vdW-DF2 predicts that ZrCl4/Nb(110), clean surface (molecular adsorbate, areal density 0.81 nm⁻²) (remark: partly dissociated, with a bond stretched by over 18%) has a shortest bond from adsorbate Zr to surface Nb of 2.61 Å.